VMnRuRh in F-43m, Mössbauer signal from 99Ru nuclei by r²SCAN -> isomeric shift of ruthenium referred to Ru metal -0.11 mm/s, Ru Mössbauer quadrupole coupling constant e²qQ 0.00 mm/s
HfNbMoAl in F-43m by r²SCAN -> bulk modulus B$_{0}$ 168 GPa
CoAl$_{3}$O$_{6}$ in R3 by r2SCAN+U -> B/G 1.58, speed of sound (longitudinal) 10.2 km/s, sound velocity v$_{T}$ (shear mode) 5.98 km/s, average sound velocity 6.63 km/s, T$_{Debye}$ 967 K, κ$_{min}$ 3.0 W/(m K)
ThTl2F6 in #189 by r²SCAN -> theoretical bandgap 4.17 eV
Ni$_{5}$GaAl$_{2}$ in Cmmm by r²SCAN -> C$_{11}$ 236 GPa, C$_{12}$ 163 GPa, C$_{13}$ 166 GPa, C$_{22}$ 277 GPa, C$_{23}$ 125 GPa, C$_{33}$ 281 GPa
BaCdSbF in P4/nmm by r2SCAN+rVV10 shifted to the HSE06 gap -> static refractive index n(0) 2.92, high-frequency dielectric constant 8.55, index of refraction n for 589 nm light 3.48, optical birefringence (λ → ∞) 0.211, birefringence (λ = 589 nm) 0.508, absorption threshold for vertical transitions at α = 1 μm⁻¹ 2.29 eV
CsAuPSe$_{2}$S in C2/m by r2SCAN+rVV10 -> electric field gradient (EFG) V$_{zz}$ at cesium nuclei 4.05 ×10²¹ V/m², EFG asymmetry parameter η at the Cs site 0.04, Cs NQCC (absolute value) 0.336 MHz, maximum cesium nuclear quadrupole resonance (NQR) frequency 0.072 MHz, electric field gradient (EFG) V$_{zz}$ at phosphorus nuclei -2.15 ×10²¹ V/m², EFG asymmetry parameter η at the P site 0.31
Sr2YFe3O8 in P4/mmm by HSE -> theoretical bandgap 2.55 eV